DFT results

Within SevenNet-0 (machine-learned potential), hafnium titanium vanadium sulfide (HfTi2VS8) (space group Pmmm) (ε_biax = +2% in the (100) plane) is found to have a volume per atom of 21 Å^3/atom.

Within DFT (r2SCAN), tantalum tungsten carbide (Ta3W2C5) (space group R-3m) (2 GPa) (remark: doubtful) is found to have an average DOS within approximately ±0.2 eV of the Fermi level of 0.312 states/eV per atom.

Within DFT-LDA, In3GaSbP3 (space group R3m) is found to have a lowest ω_opt(Γ) (< 0 if imaginary) of 53.53 1/cm.

sodium barium nitride (NaBa3N) (space group P63/mmc) (shear strain of +1.5% between the [0001] and [1-100] directions) was studied in DFT (PBEsol), where its average DOS within approximately ±0.2 eV of the Fermi level equals 0.774 states/eV per atom, its energy relative to the unstrained structure equals 0.028 meV atom⁻¹ and its shear stress σ_s equals 0.019 GPa.

In2Al2SbAs3 (space group Pm) was studied in optB88-vdW, where its CBM effective mass equals 0.05 m0.

lead aluminum hafnium oxide (PbAl2HfO6) (space group R32) was studied in RPBE, where its computed smallest direct gap equals 3.246 eV.

Ba3Zr2TiO9 (space group P4/mmm) was studied in rigid-ion Morse (force field), where its Voigt–Reuss–Hill shear modulus equals 102.4 GPa, its modulus of elasticity (Hill average) equals 256.9 GPa, its elastic constant C11 equals 332.2 GPa, its elastic constant C12 equals 91.37 GPa, its elastic constant C13 equals 98.76 GPa and its elastic constant C33 equals 328.8 GPa.

MnSiN2 (space group Pna21) (spins alternating (001) planes) was studied in PBEsol+U, where its magnetic moment equals 0.0 Bohr magnetons per atom.

GeSi2N4 (space group Imma) (ε_biax = +0.8% in the (001) plane) was studied in SevenNet-0 (machine-learned potential), where its lowest ω_opt(Γ) (< 0 if imaginary) equals 162.3 1/cm.

Within optB86b-vdW, hexagonal VSi2 is found to have a computed band-gap energy of 0.0 eV. Experiment gives it a band gap of 0 eV (a metal, no gap).

Within DFT (PBE), zinc aluminum vanadium oxide (Zn4AlVO8) (space group P2/m) ([001] axis strained uniaxially by +1.6%) is found to have an energy relative to the unstrained structure of 1.236 meV atom⁻¹ and a uniaxial tensile stress (negative in compression) of 2.809 GPa.

Within DFT (PBE), Si2GeO6 (space group C222) (ε_biax = -1.5% in the (100) plane) is found to have a volume per atom of 15 Å^3/atom.

Li6SbBi (space group R-3m) (+1% biaxial strain in the (0001) plane) was studied in DFT (r2SCAN) (remark: doubtful), where its minimum distance from Li to its nearest neighbors equals 2.836 Å and its longest Li–X distance (X = first-shell neighbor) equals 2.896 Å.

Within PBE+D3(BJ), WSSe (space group Cm) (ε_biax = +1.6% in the (100) plane) is found to have a hole effective mass (harmonic mean over directions) of 0.671 m0, an energy relative to the unstrained structure of 7.394 meV atom⁻¹ and a direction-averaged in-plane stress σ_ip (positive for tension) of 3.973 GPa.

potassium zinc selenide (K6ZnSe4) (space group P63mc) was studied in PBEsol+D3, where its computed smallest direct gap equals 1.667 eV.

Within PET-OMat-S (machine-learned potential), tungsten molybdenum nitride (WMoN2) (space group P-3m1) is found to have an elastic constant C44 of 279.2 GPa.